## Cu3Au-type TiIr3
PBEsol+DMFT results
maximum long-time d-shell magnetic moment in the paramagnetic phase: 0.027 μB
largest unscreened (instantaneous) d-shell local moment: 1.565 μB
mass enhancement factor: 1.015

## Fe7Mn3 [P3m1]
PBEsol+DMFT results
remark: doubtful: the result may owe much to the strain of another method's geometry
maximum long-time d-shell magnetic moment in the paramagnetic phase: 0.371 μB
largest unscreened (instantaneous) d-shell local moment: 2.067 μB
mass enhancement factor: 1.523